First-principles data

At the DFT-r2SCAN level, ScNbO4 [Cmcm] shows an energy of formation of -3.27 eV/atom.

At the PBE0 level, substitutional Te on the I site in Li₃ClI₂ [#44] (1 in 10) shows a theoretical widest gap near the Fermi level of 2.901 eV, a theoretical gap between filled and empty levels of 2.378 eV, a net spin moment of the cell of 1 μB and a largest spin moment on one atom of 0.486 μB.

At the PET-OMat-S (machine-learned potential) level, LaY₄Al₅ [#123] (remark: without LO-TO splitting) shows a top optical phonon of 227 cm-1.

At the DFT-HSE06 level, Cu₂SnSiF₁₂ [#2] shows a mean distance from Sn to its 6 nearest neighbours of 1.968 Å.

At the r2SCAN+D3(BJ)-ATM level, a (110)-oriented surface of Zr₂TiCu [#123] (4.3 Å film) shows a surface energy of 1.78 J/m2.

At the rev-vdW-DF2 level, La₃Rh₁₈Ga₂Si₁₀ [#5] (close pair) (remark: doubtful: it includes the strain energy of another functional's geometry) shows an interaction energy of the pair (negative for attraction) of 0.018 eV.

According to DFT-r2SCAN, Ag substituting for In (site 2 of 3) in MgLa2Zn3In4 [C222] (1 in 12) has a lattice constant a of 6.374 Å, a lattice constant b of 6.378 Å, a lattice constant c of 11.55 Å, a mean distance from the doped site to its 4 nearest neighbours of 2.681 Å and a change in volume per atom of -0.651 %.

According to HISS, the (010) surface of VS [Pnma] (7.9 Å film) (remark: doubtful: this k-mesh is coarse for a metal) has a work function of 4.27 eV.

At the DFT-r2SCAN level, substitutional Ga on the Sn site (next to 3 In, 4 Ni and 2 Rh) in RhNi₅In₃Sn₃ [#25] (1 in 6) shows a density of states within about 0.4 eV of the Fermi level of 0.455 states/eV per atom.

According to r2SCAN+SOC, substitutional B on the C site (site 2 of 4) in Ta₂Nb₄MoC₇ [#166] (14.3% B) has a density of states within about 0.4 eV of the Fermi level of 0.377 states/eV per atom.

According to r2SCAN+D3(BJ), Li₂SeI₆ [#148] has an energy of formation of -0.85 eV/atom.

According to DFT-HSE06, substitutional In on the Ga site (site 4 of 6) in Ga₂PSb [#1] (1 in 12) has a theoretical widest gap near the Fermi level of 0.704 eV and a theoretical gap between filled and empty levels of 0.704 eV.